wurtzite GaN [P63mc], Pt on Ga's site, charge +2, spin 1/2, about Cs symmetry, nucleus: N with 4 Ga at 1.92 to 1.96 Å, 4.91 Å from the atom with the most spin, mean of 2 alike; HSE06; principal component of A(¹⁴N) with the smallest absolute value: 2.14 MHz; intermediate-magnitude principal value of the ¹⁴N hyperfine tensor: 2.15 MHz; largest-magnitude principal component of the nitrogen-14 hyperfine interaction: 6.14 MHz; core polarisation term of the ¹⁴N isotropic HFCC: -1.30 MHz
β-Si<sub>3</sub>N<sub>4</sub>, silicon-site carbon adjacent to silicon-site hafnium, charge +1, spin 1/2, about C1 symmetry, nucleus: N with 2 Si at 1.73 Å, with the most spin; HSE06; principal component of A(¹⁴N) with the smallest absolute value: -11.8 MHz; intermediate-magnitude principal value of the ¹⁴N hyperfine tensor: -12.5 MHz; largest-magnitude principal component of the nitrogen-14 hyperfine interaction: 97.1 MHz; core polarisation term of the ¹⁴N isotropic HFCC: -36.1 MHz
wurtzite AlN [P63mc], Li on Al's site next to S on N's site, charge 0, spin 1/2, about Cs symmetry, nucleus: N with 4 Al at 1.89 to 1.90 Å, 2.88 Å from the atom with the most spin; HSE06; principal component of A(¹⁴N) with the smallest absolute value: 0.43 MHz; intermediate-magnitude principal value of the ¹⁴N hyperfine tensor: 0.47 MHz; largest-magnitude principal component of the nitrogen-14 hyperfine interaction: 6.72 MHz; core polarisation term of the ¹⁴N isotropic HFCC: -1.91 MHz
theta-Al<sub>2</sub>O<sub>3</sub>, oxygen-site fluorine adjacent to oxygen-site nitrogen, charge +1, spin 1/2, on the O site with 3 Al at a mean 1.83 Å and the O site with 3 Al at a mean 1.79 Å, about C1 symmetry, nucleus: N with 3 Al at 1.83 to 1.88 Å, part of the defect and with the most spin; HSE06; principal component of A(¹⁴N) with the smallest absolute value: -15.8 MHz; intermediate-magnitude principal value of the ¹⁴N hyperfine tensor: -16.0 MHz; largest-magnitude principal component of the nitrogen-14 hyperfine interaction: 104 MHz; core polarisation term of the ¹⁴N isotropic HFCC: -39.4 MHz
h-BN [P6<sub>3</sub>/mmc, No. 194], boron-site magnesium adjacent to a nitrogen vacancy defect, at the measured lattice, charge -1, spin 1/2, about Cs symmetry, nucleus: N with 3 B at 1.47 Å and 1 Mg at 2.34 Å, 4.09 Å from the atom with the most spin; HSE06; principal component of A(¹⁴N) with the smallest absolute value: 3.15 MHz; intermediate-magnitude principal value of the ¹⁴N hyperfine tensor: 3.20 MHz; largest-magnitude principal component of the nitrogen-14 hyperfine interaction: 4.88 MHz; core polarisation term of the ¹⁴N isotropic HFCC: -0.43 MHz
Hf1 O2 [Pca2<sub>1</sub>, No. 29], oxygen-site nitrogen adjacent to oxygen-site nitrogen, charge +1, spin 1/2, on the O site with 3 Hf at a mean 2.10 Å and the O site with 3 Hf at a mean 2.10 Å, about C1 symmetry, nucleus: N with 1 N at 1.37 Å and 2 Hf at 2.05 to 2.16 Å, part of the defect and with the most spin; HSE06 (remark: the electron may be partly the host's own); principal component of A(¹⁴N) with the smallest absolute value: -7.15 MHz; intermediate-magnitude principal value of the ¹⁴N hyperfine tensor: -8.61 MHz; largest-magnitude principal component of the nitrogen-14 hyperfine interaction: 78.2 MHz; core polarisation term of the ¹⁴N isotropic HFCC: -28.7 MHz
sinoite (Si<sub>2</sub>N<sub>2</sub>O), nitrogen on the oxygen site adjacent to oxygen on the nitrogen site, charge -1, spin 1/2, about C1 symmetry, nucleus: N with 3 Si at 1.73 to 1.74 Å, 2.69 Å from the atom with the most spin; HSE06 (remark: this charge is never the stable one); principal component of A(¹⁴N) with the smallest absolute value: 6.11 MHz; intermediate-magnitude principal value of the ¹⁴N hyperfine tensor: 6.13 MHz; largest-magnitude principal component of the nitrogen-14 hyperfine interaction: 13.7 MHz; core polarisation term of the ¹⁴N isotropic HFCC: -2.22 MHz